First-principles data

Calculations on amorphous 52SnO2·35ZnO·13WO3 with r2SCAN+rVV10 (remark: a learned potential made the glass; this method failed its lab check; its conductivities tend to be low) yield an AF thermal conductivity at 100 K of 0.431 W/(m·K), an AF thermal conductivity at 150 K of 0.569 W/(m·K), an AF thermal conductivity at 200 K of 0.663 W/(m·K), an AF thermal conductivity at 250 K of 0.729 W/(m·K), an AF thermal conductivity at 400 K of 0.832 W/(m·K) and an AF thermal conductivity at 500 K of 0.864 W/(m·K).
With r2SCAN+rVV10, we obtain for amorphous SiO0.511N0.992 (remark: a learned potential made the glass; this method failed its lab check; its conductivities tend to be low) an AF thermal conductivity at 100 K of 0.471 W/(m·K), an AF thermal conductivity at 150 K of 0.760 W/(m·K), an AF thermal conductivity at 200 K of 0.986 W/(m·K), an AF thermal conductivity at 250 K of 1.16 W/(m·K), an AF thermal conductivity at 400 K of 1.47 W/(m·K) and an AF thermal conductivity at 500 K of 1.58 W/(m·K).
Calculations on amorphous 39.9In2O3·30.8GeO2·18.2SnO2·11.2SiO2 with r2SCAN+rVV10 (remark: a learned potential made the glass; this method failed its lab check; its conductivities tend to be low) yield an AF thermal conductivity at 600 K of 0.764 W/(m·K).
Calculations on amorphous 51Al2O3·49Ta2O5 with r2SCAN+rVV10 (remark: a learned potential made the glass; this method failed its lab check; its conductivities tend to be low) yield an AF thermal conductivity at 600 K of 0.924 W/(m·K).
Calculations on an amorphous solid of 54.8% PbO, 18.3% Bi2O3, 9.1% Al2O3, 17.8% SiO2 by moles with r2SCAN+rVV10 (remark: a learned potential made the glass; this method failed its lab check; its conductivities tend to be low) yield an AF thermal conductivity at 600 K of 0.439 W/(m·K).
With r2SCAN+rVV10, we obtain for amorphous Ge16Sb19Te22S43 (remark: a learned potential made the glass; this method failed its lab check; its conductivities tend to be low) an AF thermal conductivity at 100 K of 0.129 W/(m·K), an AF thermal conductivity at 150 K of 0.139 W/(m·K), an AF thermal conductivity at 200 K of 0.144 W/(m·K), an AF thermal conductivity at 250 K of 0.146 W/(m·K), an AF thermal conductivity at 400 K of 0.149 W/(m·K) and an AF thermal conductivity at 500 K of 0.150 W/(m·K).
Calculations on amorphous Ag11Te89 with r2SCAN+rVV10 (remark: a learned potential made the glass; this method failed its lab check; its conductivities tend to be low) yield an AF thermal conductivity at 100 K of 0.155 W/(m·K), an AF thermal conductivity at 150 K of 0.160 W/(m·K), an AF thermal conductivity at 200 K of 0.163 W/(m·K), an AF thermal conductivity at 250 K of 0.164 W/(m·K), an AF thermal conductivity at 400 K of 0.165 W/(m·K) and an AF thermal conductivity at 500 K of 0.165 W/(m·K).
Calculations on amorphous 22.4PbO·8.8Al2O3·8.8La2O3·60TeO2 with r2SCAN+rVV10 (remark: a learned potential made the glass; this method failed its lab check; its conductivities tend to be low) yield an AF thermal conductivity at 100 K of 0.272 W/(m·K), an AF thermal conductivity at 150 K of 0.342 W/(m·K), an AF thermal conductivity at 200 K of 0.391 W/(m·K), an AF thermal conductivity at 250 K of 0.425 W/(m·K), an AF thermal conductivity at 400 K of 0.479 W/(m·K) and an AF thermal conductivity at 500 K of 0.497 W/(m·K).
Calculations on amorphous B57Si43 at 2.421 g/cm³ with r2SCAN+rVV10 (remark: a learned potential made the glass; this method failed its lab check; its conductivities tend to be low) yield an AF thermal conductivity at 600 K of 0.905 W/(m·K).
Calculations on amorphous Al0.58Zr0.42O0.734N0.651 with r2SCAN+rVV10 (remark: a learned potential made the glass; this method failed its lab check; its conductivities tend to be low) yield an AF thermal conductivity at 100 K of 0.442 W/(m·K), an AF thermal conductivity at 150 K of 0.660 W/(m·K), an AF thermal conductivity at 200 K of 0.826 W/(m·K), an AF thermal conductivity at 250 K of 0.948 W/(m·K), an AF thermal conductivity at 400 K of 1.15 W/(m·K) and an AF thermal conductivity at 500 K of 1.22 W/(m·K).
Calculations on amorphous Si48N47H5 (mass density 2.860 g cm⁻³) with r2SCAN+rVV10 (remark: a learned potential made the glass; this method failed its lab check; its conductivities tend to be low) yield an AF thermal conductivity at 100 K of 0.479 W/(m·K), an AF thermal conductivity at 150 K of 0.757 W/(m·K), an AF thermal conductivity at 200 K of 0.962 W/(m·K), an AF thermal conductivity at 250 K of 1.11 W/(m·K), an AF thermal conductivity at 400 K of 1.37 W/(m·K) and an AF thermal conductivity at 500 K of 1.45 W/(m·K).
With r2SCAN+rVV10, we obtain for amorphous Sn56In39Si5 oxide (remark: a learned potential made the glass; this method failed its lab check; its conductivities tend to be low) an AF thermal conductivity at 600 K of 0.867 W/(m·K).
With r2SCAN+rVV10, we obtain for amorphous Al61P17B14Si8 oxide (remark: a learned potential made the glass; this method failed its lab check; its conductivities tend to be low) an AF thermal conductivity at 600 K of 1.31 W/(m·K).
With r2SCAN+rVV10, we obtain for amorphous Zn58Sn42 oxide (remark: a learned potential made the glass; this method failed its lab check; its conductivities tend to be low) an AF thermal conductivity at 600 K of 0.922 W/(m·K).
With r2SCAN+rVV10, we obtain for amorphous Ge13Sb25Te25Se37 (remark: a learned potential made the glass; this method failed its lab check; its conductivities tend to be low) an AF thermal conductivity at 600 K of 0.145 W/(m·K).
With r2SCAN+rVV10, we obtain for amorphous Ge14Te38Se48 (remark: a learned potential made the glass; this method failed its lab check; its conductivities tend to be low) an AF thermal conductivity at 600 K of 0.128 W/(m·K).